Simulation summary

| crystal | case | functional | remark | theoretical mean energy of the second-lowest majority-spin Sn p level in the gap (above the valence band edge) [eV] | theoretical bottom of the second-lowest majority-spin Sn p level in the gap (above the valence band edge) [eV] | theoretical top of the second-lowest majority-spin Sn p level in the gap (above the valence band edge) [eV] | filling of the second-lowest majority-spin Sn p level in the gap [%] | share on Sn of the second-lowest majority-spin Sn p level in the gap [%] |
|---|---|---|---|---|---|---|---|---|
| heavily tin-doped GaN (P63mc, 6.25% of the nitrogen replaced, 2.7×10²¹ dopant atoms/cm³) | periodic charge-neutral doping, pristine r2SCAN lattice constants, SOC not included | HSE06 on r2SCAN geometries | not checked against measurements | 1.57 | 1.34 | 1.67 | 100 | 36 |